Compound	Symmetry	System	Method	Remark	Result
clean Ge(001)-(2×1)	-	reaction PH3(g) → PH2* + H* (dissociative adsorption; PH2 goes to the Ge atom and H to the P atom) at the two atoms of one dimer (bare Ge and bare P), in-plane supercell area 2.56 nm²	HSE06-D3(BJ)//r2SCAN+rVV10	not checked against measurements; its electronic state is in doubt; the adsorbed state is at another site	adsorption energy before reaction (negative if bound) -1.22 eV
P21/c monoclinic Hf0.5Zr0.5O2 with 6.25% Al and 6.25% Ga cation-site substitution and 3.12% compensating O-site vacancies	-	stress-free, Hf14Zr14Al2Ga2O62 SQS supercell, one configuration	r2SCAN meta-GGA	-	average low-frequency dielectric constant at constant strain 18.2; ε_min^S (static, smallest principal value) 16.0; intermediate principal value of the clamped static dielectric tensor 18.6; largest principal static ε_r at constant strain 20.1
InGaZnO4	P2/m	S dopant on an O site, cations ordered, O site, first shell of 2 Ga + 2 Zn with mean distance 2.03 Å, m_tot = 1 μB at q = +1 and 0 μB at q = 0, metastable (not lowest-energy) state at q = 0	HISS + one-dimensional multiphonon theory with HSE06 coupling	one charge is never the lowest (negative U); such values missed their lab check badly, and real capture can be far faster	direct MPE hole capture cross section at room temperature (initial charge 0) 8.1e-16 cm²
single Rh adatom at a densely packed step edge of Cu(100)	-	-	GGA-PBEsol	the same calculation in r2SCAN+rVV10 missed its lab check on barriers; the adatom is metastable, as it's lower once it enters or rearranges the surface	upper-terrace diffusion barrier (hopping) 0.974 eV; diffusion barrier for hopping along the lower step edge 0.490 eV; step-descent barrier by hopping, from the upper step edge 1.678 eV; ES barrier for descent by hopping, E_saddle(step) − E_saddle(terrace) 0.690 eV; descent saddle-point energy for the exchange mechanism, relative to the upper-edge adsorption site 0.516 eV; Ehrlich–Schwöbel barrier via atomic exchange (saddle-point energy at the step minus that on the terrace) -0.471 eV
scandium-doped HfO2, monoclinic P21/c polymorph, 6.25% cation-site substitution, 1.56% of O sites vacant as compensation	-	Hf30Sc2O63 SQS supercell, one configuration, matched to the polar phase's (111) plane at +3% biaxial strain, own lowest-energy orientation	DFT-LDA	not checked against measurements	average low-frequency dielectric constant at constant strain 18.4; static ε_zz at fixed strain, z along the film normal, the long axis at about 55° and the twofold axis at about 55° to z, and z within the obtuse angle 18.4; mean optical dielectric constant 5.07; ε_min^S (static, smallest principal value) 15.3; intermediate principal value of the clamped static dielectric tensor 19.2; largest principal static ε_r at constant strain 20.8
AlH2Cp adsorbed on Al-terminated γ-TiAl(110)	-	-	detailed balance with unit sticking on RPBE//rev-vdW-DF2	the same calculation in rev-vdW-DF2 missed its lab check on binding energies; a bond is so stretched that an adsorbate may be little more than its pieces; some starts fell apart, so it may be short-lived	log10 of the rate constant for desorption in s⁻¹ at 200 °C 4.3; log10 of the rate constant for desorption in s⁻¹ at 300 °C 6.6; log10 of the rate constant for desorption in s⁻¹ at 400 °C 8.2
Na-Al co-doped wurtzite ZnO with 16.7% Na and 16.7% Al on the cation sites	-	stress-free, Zn32Na8Al8O48 SQS supercell, one configuration	r2SCAN+rVV10	-	density ρ 4.752 g/cm3; effective polar phonon frequency perpendicular to the c axis 386 cm⁻¹; effective IR-active phonon frequency for E ∥ c 375 cm⁻¹
amorphous form of Ga2O3	-	Ga atom (bonded to 5 O; 2.99 Å from the defect) at interstitial H (charge -1; as H on metal; nearest metals Ga at 1.6 Å, Ga at 1.9 Å, Ga at 2.8 Å, Ga at 2.9 Å and Ga at 2.9 Å)	LAK on r2SCAN geometries	such values missed their lab check; a learned potential made the glass; usually not the lowest form at this charge; the sign means little, as η is near 1	⁷¹Ga C_Q -19.4 MHz
polar orthorhombic (Pca21) Hf0.5Zr0.5O2 with Sn on 6.25% of the cation sites	-	(001) film, +2% biaxial strain, one Hf15Zr15Sn2O64 SQS	r2SCAN+rVV10	-	Bader charge of Sn (average) 2.58 e; Bader charge of Hf (average) 2.73 e; Bader charge of Zr (average) 2.70 e; Bader charge of O (average) -1.35 e
AlMe2Cl adsorbed on hydroxylated monoclinic ZrO2(-111), with 4.5 bridging OH per nm²	-	coverage 0.75 per nm², intact	HSE06-D3//r2SCAN+rVV10	not checked against measurements; partly dissociated, with a bond stretched by over 18%; a bond of the surface opens	energy of adsorption from one-half of an isolated [(CH3)2AlCl]2 molecule -2.36 eV
the gas-phase dissociative ionization e⁻ + BMe(NH2) → BMe⁺ + NH2 + 2 e⁻	-	-	B2GP-PLYP-D3(BJ)//ωB97X-D3(BJ)	not checked against measurements	thermodynamic threshold (T = 0 K) 13.25 eV
dissociative electron ionisation of isolated RuF(NH2) (products: RuF, NH2⁺, 2 e⁻)	-	-	ωB97M-V//ωB97X-D3(BJ)	not checked against measurements	thermodynamic threshold (T = 0 K) 14.31 eV